Computed values

| compound | system | functional | remark | result |
|---|---|---|---|---|
| the reaction CH3CH2I* → CH3CHI* + H* on Ir(111) precovered with 2.9 CH2CHCH2 per nm² | 1.03 nm² cell | harmonic transition-state theory on RPBE//rev-vdW-DF2 | the layer rearranges into a higher form than its reference, and a lower one may exist; the reactant is unbound in this method, so this means little | log10(kf/s⁻¹) at 200 °C -1.5; log10(kf/s⁻¹) at 300 °C 0.9; log10(kf/s⁻¹) at 400 °C 2.5 |
| the reaction MoCp(CO)2(NO)* → Mo(cyclo[CCHCHCHCH])(CO)2(NO)* + H* on Mo(111) | - | harmonic transition-state theory on optB88-vdW//rev-vdW-DF2 | the same calculation in rev-vdW-DF2 missed its lab check on barriers; an adsorbate's ring lies on the surface, and has nearly left its metal; the barrier may be too low, as DFT didn't follow the whole path; it probably has a faster way to split | log10(kf/s⁻¹) at 200 °C 4.6; log10(kf/s⁻¹) at 300 °C 6.3; log10(kf/s⁻¹) at 400 °C 7.4 |
| the reaction N2* → 2 N* on Al-terminated D023-ZrAl3(110) | - | harmonic transition-state theory on RPBE//rev-vdW-DF2 | - | log10(kf/s⁻¹) at 200 °C 10.0; log10(kf/s⁻¹) at 300 °C 10.5; log10(kf/s⁻¹) at 400 °C 10.9; log10 of the reverse rate coefficient in s⁻¹ per surface site at 300 °C, for unit coverages of the reacting species -6.9; log₁₀ of the surface reaction probability per collision from the gas phase at 300 °C -7.1 |
| reaction Cu(CH3CH(CH2)CH3)* + H* → Cu* + CH3CH(CH3)CH3* on Al/Cu-terminated θ-CuAl2(101) | - | harmonic transition-state theory on optB88-vdW//rev-vdW-DF2 | the same calculation in rev-vdW-DF2 missed its lab check on barriers; a bond is so stretched that an adsorbate may be little more than its pieces; the barrier may be far too high, as the path may not begin at the reactant's lowest pose; the path may not begin at the reactant's pose | log₁₀(k1/s⁻¹), forward step, per site with θ = 1 for each adsorbed reactant, T = 200 °C 2.4; log₁₀(k1/s⁻¹), forward step, per site with θ = 1 for each adsorbed reactant, T = 300 °C 4.3; log₁₀(k1/s⁻¹), forward step, per site with θ = 1 for each adsorbed reactant, T = 400 °C 5.7 |
| reaction Ru(C2H5)Cp(CO)2* + O* → Ru(CH3CH)Cp(CO)2* + OH* on Ru(10-15) precovered with 5.9 O per nm² | supercell area of 1.69 nm² | harmonic transition-state theory on rev-vdW-DF2 | this method missed its lab check on clean surfaces' barriers; the layer rearranges into a higher form than its reference, and a lower one may exist; the search may have missed a lower arrangement of the layer; may be too fast, as any rise to the separated fragments isn't counted | log₁₀(k1/s⁻¹), forward step, per site with θ = 1 for each adsorbed reactant, T = 200 °C 1.2; log₁₀(k1/s⁻¹), forward step, per site with θ = 1 for each adsorbed reactant, T = 300 °C 3.2; log₁₀(k1/s⁻¹), forward step, per site with θ = 1 for each adsorbed reactant, T = 400 °C 4.7 |
| reaction Rh(cod)(Cp)* → Rh(cyclo[CCHCHCHCH])(cod)* + H* on Rh(111) precovered with 7.6 CO per nm² | 1.57 nm² cell, cod: 1,5-cyclooctadiene | harmonic transition-state theory on RPBE//rev-vdW-DF2 | may be too fast, as any rise to the separated fragments isn't counted; the reactant is unbound in this method, so this means little | log10(kf/s⁻¹) at 200 °C 5.3; log10(kf/s⁻¹) at 300 °C 6.8; log10(kf/s⁻¹) at 400 °C 7.8 |
| Al(CH3CH(CH2)CH3)3* → Al(CH3CH(CH2)CH3)2* + CH3CH(CH2)CH3* on the mixed Al/Ni-terminated (110) surface of NiAl with 6.1 Cl/nm² preadsorbed | supercell area of 1.64 nm² | harmonic transition-state theory on r²SCAN+rVV10//rev-vdW-DF2 | the same calculation in rev-vdW-DF2 missed its lab check on clean surfaces' barriers; the layer rearranges into a higher form than its reference, and a lower one may exist; an adsorbed state may be short-lived; it may split as it lands; the saddle has no imaginary mode on a rigid slab; the search may have missed a lower arrangement of the layer; the saddle is mainly another motion than the bond's breaking; may be too fast, as any rise to the separated fragments isn't counted | log10(kf/s⁻¹) at 200 °C 8.7; log10(kf/s⁻¹) at 300 °C 9.2; log10(kf/s⁻¹) at 400 °C 9.6 |
| the reaction CH3C(CH)NCHCH* → CH3CCH* + CHCHN* on Ni/Si-terminated NiSi(010) (axes b < a < c) | - | harmonic transition-state theory on rev-vdW-DF2 | this method missed its lab check on barriers | log10(kf/s⁻¹) at 200 °C 0.9; log10(kf/s⁻¹) at 300 °C 2.9; log10(kf/s⁻¹) at 400 °C 4.4; log10 of the reverse rate coefficient in s⁻¹ per surface site at 300 °C, for unit coverages of the reacting species 1.2 |